We ran r²SCAN on a Zn atom (bonded to 4 O at 1.94 to 2.05 Å) in reduced-density amorphous InGaZnO4 (ρ = 5.24 g cm⁻³) (defect-free, quenched sample 1) (remark: such values missed their lab check; a learned potential made the glass) and found that its zinc-67 quadrupolar coupling C_Q is 20.5 MHz and its electric-field-gradient (EFG) asymmetry η is 0.53.